Simulation summary

According to HSE06 hybrid DFT, CaLaFe4Si4 in P4/mmm (on the lattice of CaLaFe4Ge4) has a theoretical band gap of 0.00 eV.

According to PET-OMat-S (machine-learned potential), Mg2Sc2Co in I4/mmm has a Voigt–Reuss–Hill shear modulus of 30.52 GPa, a polycrystalline Young's modulus (Hill) of 76.63 GPa, a stiffness matrix element C11 of 113.7 GPa, a stiffness matrix element C12 of 20.78 GPa, a stiffness matrix element C13 of 38.44 GPa and a stiffness matrix element C33 of 60.33 GPa.

At the GFN1-xTB (tight binding) level, Nb8Au in I4/mmm shows an incompressibility of 112 GPa.

According to DFT (PBEsol), Cr$_2$Mn in #12 (biaxial ε$_∥$ = -1.5%, (010) plane) has a theoretical band gap of 0.00 eV.